Calculated properties

[PET-MAD-S 1.6 (machine-learned potential)] Al3Ga2InSb6 (Cm): ΔH_f = -0.24 eV atom⁻¹
[PBE] Ga2CoFe (P4/mmm): density of electronic states g(E) within roughly 0.2 eV on either side of the Fermi level = 0.726 states/eV per atom, Fermi velocity averaged over the Fermi surface = 2.710 10⁵ m/s, spin polarization near the Fermi level = -56.45 %, maximum local spin moment = 0.583 μ_B
[PBE0] rock-salt lead(II) telluride, under uniaxial strain of -2.4% in the [001] direction: calculated smallest valence-to-conduction band gap at the same k-point = 1.609 eV [measured: unstrained PbTe (rocksalt, Fm-3m): smallest direct gap = 0.32 eV (300 K, direct)]
[PW91] WSnAg2S6 (R3) (remark: doubtful): density of electronic states g(E) within roughly 0.2 eV on either side of the Fermi level = 0.274 states/eV per atom